Calculated properties

CdI2-type Br₂Mg in P3̄m1, -0.5% (0001) biaxial strain; PBE+D3(BJ); a-axis length 3.795 angstrom; length of lattice vector c 6.282 angstrom; crystal density 3.902 g/cm³; average nearest-neighbor distance 2.665 angstrom; shortest Br–neighbor distance in the first coordination shell 2.665 angstrom; first-shell Br bond distance (max.) 2.665 angstrom; vs measured: unstrained Br2Mg (hexagonal, P-3m1): a = 3.822, c = 6.269 Å; unstrained Br2Mg (trigonal, P-3m1): density 3.72 g/cm³